DFT results

| formula | symmetry | system | functional | result |
|---|---|---|---|---|
| FeLa2O6Zn | C2/m, No. 12 | - | r²SCAN | largest atomic moment 3.12 μB; magnetisation 0.00 T; lead of parallel spins over the best other order -2 meV per magnetic atom |
| LaRhGe2 | Cmcm | - | r²SCAN | phonon-limited resistivity at 300 K along the best direction in r2SCAN 20.92 μΩ cm; ratio of the highest to the lowest resistivity by direction in r2SCAN 4.94; phonon-limited resistivity at 77 K by Ziman's formula in r2SCAN 5.78 μΩ cm; rise of the phonon-limited resistivity with temperature at 300 K in r2SCAN 0.351 % per K; Drude lifetime of the electrons at 300 K in r2SCAN 7.4 fs; plasma energy in r2SCAN 4.62 eV |
| Cu2Se3Si | Cc, No. 9 | temperature: 300 | Boltzmann equation in PBEsol | mean lattice thermal conductivity at 300 K by the Boltzmann equation in PBEsol 4.29 W/(m K); lattice thermal conductivity in its worst direction at 300 K by the Boltzmann equation in PBEsol 4.07 W/(m K); ratio of the best direction's lattice thermal conductivity to the worst's at 300 K by the Boltzmann equation in PBEsol 1.09; mean width of the phonons, as a share of their frequency, at 300 K by the Boltzmann equation in PBEsol 3.07 % |
| CuAu-ordered AlAs2In | P-4m2, No. 115 | - | HSE | computed least direct gap 1.46 eV; computed band gap with spin-orbit coupling 1.35 eV; density 4.75 g/cm³; energy above competing phases 14 meV/atom |